Ag2ZnSiSe2Te2 (space group #5), +2% strain along [100], no Poisson relaxation by WC => calculated minimum direct energy gap 0.258 eV
CaCuAs (space group #109) by PET-MAD-S 1.6 (machine-learned potential) => polycrystalline shear modulus in the Voigt-Reuss-Hill approximation 35.62 GPa, VRH Young's modulus 89.99 GPa, structural energy difference relative to the P63/mmc form 62.38 meV per atom, VRH Poisson's ratio 0.263, polycrystalline longitudinal elastic wave velocity vl 4.760 km s⁻¹, S-wave velocity of the polycrystalline material 2.699 km s⁻¹
KC2N2I (space group #12) by DD-RSH-CAM => calculated Eg 7.8 eV
InGaAlTe3 (space group Cm), +2.4% biaxial strain in the (001) plane by HSE06+D3 => calculated minimum direct energy gap 1.830 eV, elastic strain energy 4.862 meV per atom, mean biaxial stress (tension positive) 0.961 GPa
Zr3Nb3Ir2 (space group #25), +2.25% shear deformation between [100] and [001] by LDA => near-Fermi-level density of states (DOS, window half-width ≈ 0.2 eV) 0.851 states/eV per atom
Sr2CdGeN (space group #11), lattice parameters set to Sr2ZnGeN values by PBEsol => bulk elastic modulus 66 GPa
Ga4Al4N5As3 (space group #156) by r²SCAN+rVV10 => near-Fermi-level density of states (DOS, window half-width ≈ 0.4 eV) 0.164 states/eV per atom
HfIr (space group P4/mmm), on the lattice of NbIr by PBEsol => near-Fermi-level density of states (DOS, window half-width ≈ 0.2 eV) 0.785 states/eV per atom, average Fermi velocity 6.494 10⁵ m/s, polycrystalline shear modulus in the Voigt-Reuss-Hill approximation 65.76 GPa, VRH Young's modulus 184.3 GPa, c11 480.3 GPa, c12 164.3 GPa
2H-YCuO2 (space group P63/mmc) by r²SCANh => strong-absorption onset (α = 10 μm⁻¹) 3.887 eV, optical reflectivity at a wavelength of 589 nm 13.29 %, index of refraction n for 589 nm light 2.148, extinction coefficient k at 589 nm 0.000, index of refraction n for 193 nm light 1.790, extinction coefficient k at 193 nm 0.434
Fe5GaSn2 (space group P4/mmm) by PBEsol => mean atomic volume 13 A^3/atom
Nb4InGaC2 (space group #187), -1.6% isotropic strain within the (0001) plane by optB88-vdW => calculated Eg 0.0 eV
Cu2Co3 (space group #69), at a pressure of 5 GPa by r2SCAN => near-Fermi-level density of states (DOS, window half-width ≈ 0.2 eV) 0.738 states/eV per atom, spin polarisation near the Fermi level -64.09 %, maximum atom-resolved spin moment 1.924 μ_B
Mn2AlPt (space group #123) by HISS (remark: not the ground state) => near-Fermi-level density of states (DOS, window half-width ≈ 0.2 eV) 0.392 states/eV per atom, spin polarisation near the Fermi level -21.81 %, c11 94.78 GPa, c12 98.75 GPa, c13 94.73 GPa, c33 186.4 GPa
Sn4Se3SC4N4F4 (space group Pm), +0.75% biaxial strain in the (001) plane by B3PW91 => calculated minimum direct energy gap 3.999 eV
MgBiF6 (space group #12) by RPA@r²SCAN => formation enthalpy -2.5 eV atom⁻¹
C2As2F12N2Te4 (space group P21/c) by MS0 (remark: doubtful) => hole eff. mass (directional harmonic avg.) 5.282 m_e
Nb2WCo4Ag (space group #47), +3% strain along [100], no Poisson relaxation by r2SCAN => mean nearest-neighbour distance 2.603 angstrom, shortest Co–X distance (X in the first shell) 2.545 angstrom, longest Co–neighbour distance in the first coordination sphere 2.761 angstrom
MgCeNi2P2 (space group #164) by r2SCAN => c33 87.42 GPa, c44 56.05 GPa, VRH Poisson's ratio 0.284, polycrystalline longitudinal elastic wave velocity vl 5.333 km s⁻¹, S-wave velocity of the polycrystalline material 2.927 km s⁻¹, θD^el 389.0 K
Cs2MgPbP2 (space group #115) by r2SCAN => D_calc 4.716 g/cc, mean nearest-neighbour distance 3.142 angstrom, a 4.956 angstrom, length of lattice vector c 8.017 angstrom, average Pb-site bond length (4 nearest neighbors) 2.814 angstrom
Ca3SrTa2O9 (space group #164) by HSE06 => mean atomic volume 15 A^3/atom
Hf2Ni2AlAs (space group I-42d) by MACE-MPA-0 (machine-learned potential) => mean atomic volume 17 A^3/atom
MgLa3Ru (space group #221), +1% isotropic strain within the (001) plane by HSE06 => calculated Eg 0.0 eV
Cr2B3 (space group #63), +1% strain along [010], no Poisson relaxation by r2SCAN => near-Fermi-level density of states (DOS, window half-width ≈ 0.2 eV) 0.575 states/eV per atom, elastic strain energy 1.394 meV per atom, uniaxial tensile stress (negative in compression) 6.135 GPa
Ag2HgSiS4 (space group #31), -3% isotropic strain within the (001) plane by PBEsol => median photon energy hν for optical transitions 4.723 eV, elastic strain energy 10.89 meV per atom, mean biaxial stress (tension positive) -2.457 GPa